Computed values

Fe5CoNi4, (110) film, about 8 Å thick ({310} on the underlying tetragonal axes), with Mn for the outermost Fe
functional: DFT-PBEsol
density of states within about 0.2 eV of the Fermi level: 0.878 states/eV per atom
spin polarisation near the Fermi level: -47.88 %
largest spin moment on one atom: 3.816 μB

CeRuSn in C2/m, (001) surface, 4.8 Å film
functional: r²SCAN+SOC
calculated band gap: 0.00 eV